DFT results

With SevenNet-l3i5 (machine-learned potential), we obtain for Hf3 O8 Sn1 (space group P-4m2) an E$_{form}$ of -2.99 eV/atom. Calculations on Co1 Pd1 Ti2 (space group P4/mmm) with MACE-MPA-0 (machine-learned potential) yield an E$_{form}$ of -0.45 eV/atom. With r2SCAN meta-GGA, we obtain for Ga1 Li1 Ni1 Rh1 (space group F-43m) an E$_{form}$ of -0.47 eV/atom. With MACE-MPA-0 (machine-learned potential), we obtain for RuPtCuAl (space group F-43m) an E$_{form}$ of -0.16 eV/atom. Calculations on ScCu3AlO6 (space group R3m) with r2SCAN meta-GGA (remark: doubtful: it includes the strain energy of another functional's geometry) yield an E$_{form}$ of -1.91 eV/atom. With OFR2, we obtain for Pt7 Si1 (space group Fm-3m) an E$_{form}$ of -0.15 eV/atom. With r2SCAN meta-GGA, we obtain for NaCrS2 (space group P-3m1) an E$_{form}$ of -1.28 eV/atom. With MS1, we obtain for Cu6 Ge1 Pd1 (space group P-6m2) an E$_{form}$ of -0.08 eV/atom. With PET-MAD-S 1.6 (machine-learned potential), we obtain for Ge2 S3 Sn4 Te3 (space group P2/m) an E$_{form}$ of -0.18 eV/atom. Calculations on Ag1 Ge1 Li1 Te4 Zn1 (space group I-4) with GGA-PBEsol yield an E$_{form}$ of -0.27 eV/atom. With PET-OMat-S (machine-learned potential), we obtain for GeSnS2Te2 (space group P-3m1) (remark: doubtful: it includes the strain energy of another functional's geometry) an E$_{form}$ of -0.01 eV/atom. Calculations on C$_7$H$_6$N$_2$ (space group P2$_1$) with rVV10 yield an E$_{form}$ of -0.05 eV/atom.